{"compound": "4H-SiC", "space_group": "P6_3mc", "system": "nearest-neighbor Ga_Si–Cl_C pair, 4H polytype, charge +1, spin 1/2, on the hexagonal site of C and the hexagonal site of Si, about Cs symmetry, nucleus: C with 4 Si at 1.83 to 1.91 Å, 1.83 Å from the atom with the most spin", "method": "PBEsol on HSE06 geometries", "carbon-13 contact hyperfine coupling [MHz]": 23.8, "¹³C anisotropic hyperfine parameter b (A∥ = a + 2b) [MHz]": 1.37, "net spin within the atom's Voronoi cell [electrons]": 0.027}